Calculated properties

[r2SCAN] Am1 O6 Ra2 Ta1 (R-3): m_e* = 3.70 m0
[G0W0 from r²SCAN] Cs2AgInCl6 double perovskite, r2SCAN+rVV10 optimized structure: computed band gap = 3.36 eV